zero-bias junction of FE ZrO2(001) (Pca2_1) with Ti-terminated TiN(111) on both sides, 8 cation planes thick, rock-salt TiN strained to fit the film, abrupt single-domain model, polarization counted from cubic fluorite, with 1 O removed for each outermost cation at its top interface, polarized away from the top interface by r²SCAN+rVV10 (remark: not checked against measurements; a band edge is near the Fermi level in r2SCAN+rVV10, so carriers may spill into the film) -> ratio of the out-of-plane polarization in the middle of the film to that of the bulk 77 %
HfO2 [Pca21], La on Hf's site next to a vacancy of O, charge 0, spin 1/2, on the O site with 3 Hf at a mean 2.10 Å, about C1 symmetry, nucleus: La with 7 O at 2.30 to 2.82 Å, part of the defect, 3.68 Å from the atom with the most spin by hybrid DFT (HSE06) (remark: hardly checked against measurements for such a metal; the electron may be partly the host's own; the isotropic part lacks core polarization) -> ¹³⁹La A-tensor principal component (smallest in magnitude) 357 MHz, principal ¹³⁹La hyperfine coupling of second-largest magnitude 360 MHz, largest-magnitude principal value of the ¹³⁹La hyperfine tensor 494 MHz
one C atom on free-standing graphene with a trivacancy by r²SCAN+rVV10 (remark: not checked against measurements; roughly relaxed, and needn't be a minimum or a saddle) -> total energy referenced to the isolated atom, held at the widest channel's constriction -6.57 eV
gaseous Co(O2CH)2, name: bis(formato)cobalt by binary-encounter-Bethe (BEB) theory on G0W0 levels//ωB97X-D3(BJ) (remark: not checked against measurements) -> total cross section for ionization by electron impact at 100 eV 13.1 Å², total cross section for ionization by electron impact at 200 eV 11.7 Å², total cross section for ionization by electron impact at 500 eV 7.65 Å², total cross section for ionization by electron impact at 1000 eV 4.87 Å²
clean TiN(100), one impact of a neutral 5 eV H atom, incident along the normal, aimed at a point 0.1 Å from the highest Ti atom, on a line that passes 0.10 Å from Ti 0.2 Å below the top and 0.10 Å from N 2.2 Å below the top, slab at 0 K by r²SCAN molecular dynamics (remark: not checked against measurements; one trajectory, not a mean; leaves out the loss to the electrons, which may be larger) -> exit angle of the scattered H from the surface normal 9 degrees, scattering angle of reflected H relative to the incident direction 171 degrees
surface reaction CCHCHCHCHC_ads → CCHCHCCHC_ads + H_ads on RuAl(110), Al/Ru termination by harmonic transition-state theory on r²SCAN+rVV10//rev-vdW-DF2 (remark: the same calculation in rev-vdW-DF2 missed its lab check on barriers; the slab's lower magnetic state isn't used) -> base-10 logarithm of the forward reaction rate constant in s⁻¹ at 200 °C 5.6, base-10 logarithm of the forward reaction rate constant in s⁻¹ at 300 °C 7.0, base-10 logarithm of the forward reaction rate constant in s⁻¹ at 400 °C 7.9, log10 of the reverse rate coefficient in s⁻¹ per surface site at 300 °C, for unit coverages of the reacting species 6.2
amorphous In-Ga-Zn oxide (In:Ga:Zn = 3:1:1), Zn atom (neighbours O at 1.89, 1.95, 2.02 and 2.06 Å; nearest metal In at 3.03 Å; 2.35 Å from the defect) at interstitial H (charge +1; as a hydroxyl; nearest metals Zn at 2.4 Å, Zn at 2.4 Å, In at 2.7 Å, In at 2.9 Å and Ga at 3.0 Å) by HSE06 ΔSCF on r²SCAN geometries (remark: not checked against measurements; a learned potential made the glass; without the cell's charged background, about 0.2 eV higher per unit of positive charge) -> Zn 2p core-level shift (CLS) from the mean Zn binding energy in the pristine film 0.28 eV
N diffusion along the Σ7 (321)[-111] symmetric tilt grain boundary in bcc Ta by DFT-PBEsol (remark: the same calculation in r2SCAN missed its lab check) -> E_seg relative to the most stable bulk Ta site (negative = bound) -0.41 eV
reaction Rh(Cp)* + O* → Rh(cyclo[CCHCHCHCH])* + OH* on Rh(100) by harmonic transition-state theory on optB88-vdW//rev-vdW-DF2 (remark: the same calculation in rev-vdW-DF2 missed its lab check on barriers; an adsorbate's ring lies on the surface, and has nearly left its metal) -> log10 of the reverse rate coefficient in s⁻¹ per surface site at 300 °C, for unit coverages of the reacting species 0.4
a-SiO2/ML-MoS2, O atom (bonded to 2 Si at 1.62 to 1.65 Å with an angle of 119°; 2.7 Å from the defect's centre; 6.0 Å into the amorphous SiO2 from the other interface) at an O vacancy (charge 0; 7.6 Å into the amorphous SiO2 from the interface) in a stack by r²SCAN ΔSCF on HSE06+D3(BJ) geometries (remark: atoms' shifts narrowly missed their lab check; one small model of the interface) -> O 1s core-electron binding energy shift (ΔCEBE), zeroed at the interior average of the amorphous SiO2 film without the defect -0.27 eV
ordered Hf0.5Zr0.5O2 [Pc, #7], complex formed by yttrium on the hafnium site and hydrogen in an interstitial position, ordered alloy, lowest-energy configuration for each charge state by hybrid DFT (HSE06) (remark: not checked against measurements) -> V_rel (q = +1, E_F = VBM) 9.1 Å^3, relaxation volume for q = +1, E_F at the CBM 10.8 Å^3
zinc-blende GaAs [F-43m], O on As's site next to O on As's site, charge +2, C2v symmetry, local vibrational mode: the 5th highest of 6, shared by the defect's O and O by DFT (r2SCAN) -> fraction of the mode's kinetic energy on the other of the two defect O atoms 0.38, fraction of the mode's kinetic energy on one of the two O atoms of the defect 0.37, kinetic energy fraction of the mode localized on the larger contributor of the 2 Ga neighbors at 2.02 Å from the defect O 0.03, lesser of the fractional contributions to the mode kinetic energy from the 2 Ga neighbours 2.02 Å away from the O of the defect 0.03, kinetic energy fraction of the mode localized on the larger contributor of the 2 Ga neighbors at 2.03 Å from the defect O 0.03, lesser of the fractional contributions to the mode kinetic energy from the 2 Ga neighbours 2.03 Å away from the O of the defect 0.03
Pd2Si [P-62m], free-standing 1.25 nm thick (0001) film, 7 atomic layers, both faces Pd/Si-terminated and cut 1.75 Å above the next Pd/Si layer by PBEsol on rescaled r²SCAN geometries -> density of states at the Fermi level 0.108 states/(eV atom)
3C-SiC [F-43m], Mn on Si's site, 3C polytype, charge -2, spin 5/2, about Td symmetry, nucleus: C with 3 Si at 1.82 Å and 1 Mn at 2.06 Å, 2.06 Å from the atom with the most spin, mean of 4 alike by DD-PBE0 on HSE06 geometries -> isotropic HFCC for ¹³C -6.66 MHz, anisotropic ¹³C HFC A_aniso (A∥ = A_iso + 2A_aniso) 1.11 MHz, N↑ − N↓ in the atom's Voronoi cell 0.044 electrons
aluminum antimonide (AlSb) [F-43m, #216], substitutional Be on the Al site at the Sb-core 30° Shockley partial, Burgers vector 1/6⟨112⟩, line along ⟨110⟩, glide plane (111), core structure: glide set, with its core atoms paired along the line, one defect per 17.5 Å of line by dielectric-dependent r²SCAN hybrid on r²SCAN geometries (remark: the same calculation in r2SCAN missed its lab check in Si; includes the potential of a charged line, which depends on the cell) -> segregation energy to the dislocation for charge state -1, sign chosen so that positive means attraction 0.26 eV
germanium (100)-(2×1) with a single hydrogen on each dimer atom, after 6.3 H per nm² are replaced by fluorine, removal of one surface atom as GeF(g), lateral cell area of 1.28 nm² by HSE06//r²SCAN+rVV10 (remark: not checked against measurements; an upper bound) -> energy cost of removal at the easiest site found, with any ligands abstracted from the surface 4.21 eV
the reactant complex of the gas-phase protolysis In(NH2)2F + NH3 → In(NH2)3 + HF, singlet by ωB97X-D3(BJ) -> H-F internuclear distance for the bond formed in going from reactants to products 2.60 Å, Mayer bond order of the H–F bond formed in the reaction 0.00
B1 MgO, complex formed by fluorine on the oxygen site and a magnesium vacancy, charge +2, spin 3/2, about C2v symmetry, nucleus: O with 5 Mg at 2.14 to 2.25 Å, with the most spin, mean of 2 alike by hybrid DFT (HSE06) (remark: HSE06, which gave the structure, may spread the hole too far) -> PAW-sphere p spin population of the atom 0.615 electrons
zincblende InP, bismuth on the indium site, μ_tot(q = +2) = 0 μB, μ_tot(q = +1) = 1 μB by HSE06 + one-dimensional multiphonon theory (remark: other routes probably dominate; such values missed their lab check badly, and real capture can be far faster) -> direct multiphonon-emission cross section for valence-band hole capture at 300 K, q = +1 3.6e-19 cm², direct multiphonon-emission cross section for valence-band hole capture at 150 K, q = +1 1.7e-19 cm², direct multiphonon-emission cross section for valence-band hole capture at 450 K, q = +1 4.7e-19 cm², C_p (300 K, direct multiphonon capture, defect charge q = +1 before capture) 5.1e-12 cm³/s, local Arrhenius activation energy of the cross-section for capturing a hole at charge +1, near 300 K 0.02 eV
the reaction SiH2I2* → SiH2I* + I* on Si-terminated NiSi2(111) precovered with 7.8 Cl per nm², 1.15 nm² cell by harmonic transition-state theory on r²SCAN+rVV10//rev-vdW-DF2 (remark: the same calculation in rev-vdW-DF2 missed its lab check on clean surfaces' barriers; the surface itself rearranges; the layer rearranges into a higher form than its reference, and a lower one may exist; the barrier may be too high, as the path starts above the reactants' lowest state) -> log10 of the reverse rate coefficient in s⁻¹ per surface site at 300 °C, for unit coverages of the reacting species 3.3
Cu [Fm-3m, #225], Y dissolved by optB86b-vdW on r²SCAN geometries (remark: the same calculation in r2SCAN missed its lab check on differences between solutes) -> activation energy for vacancy-mediated diffusion at equilibrium, referenced to the most stable site 1.26 eV
(101)-oriented alpha-cristobalite SiO2 with 4.9 Q3 Si-OH surface sites per nm², band of the Si-O stretch of O bonded to Hf and Si (mixed with the Hf-O stretch of O bonded to Hf and Si; one mode per cell) at the reacting site before the step O-HfCl2(OH)* + H2O → O-HfCl(OH)2* + HCl (earlier: HfCl4 binds at O-H and loses Cl as HCl, then H2O replaces the grafted group's Cl with OH, releasing HCl), lateral cell size 1.6 nm² by rev-vdW-DF2 (remark: not checked against measurements) -> per-cell infrared absorption intensity for light polarized normal to the surface 200 km/mol
rutile GeO2 [P42/mnm], Si on Ge's site next to a vacancy of Ge, charge -2, spin 1, about C1 symmetry, nucleus: Si with 6 O at 1.76 to 1.81 Å, part of the defect, 5.4 Å from the atom with the most spin by hybrid DFT (HSE06) -> N↑ − N↓ in the atom's Voronoi cell -0.010 electrons, s contribution to the site's PAW-sphere spin magnetisation -0.003 electrons, PAW-sphere p spin population of the atom -0.006 electrons, integrated d spin density inside the atomic PAW sphere -0.003 electrons
thermal ALD growth of tungsten on the W(110) surface from sequential pulses of W((CH3)3CN)2(N(CH3)2)2 and then (CH3)2NNH2, doses: 10 Pa for 2 s then 100 Pa for 10 s, with 5 s purges by a mean-field microkinetic model on optB88-vdW//rev-vdW-DF2 (worse than guessing on published processes) (remark: this model missed its lab check; the model has no sink for the precursor's carbon, so any that stays limits growth; no growth of W, with solid C favoured; that may be false, as this functional puts deposition too far uphill) -> net GPC (W, 100 °C) 0.00 atoms/nm², net GPC (W, 200 °C) 0.00 atoms/nm², net GPC (W, 300 °C) 0.00 atoms/nm², net GPC (W, 400 °C) 0.00 atoms/nm²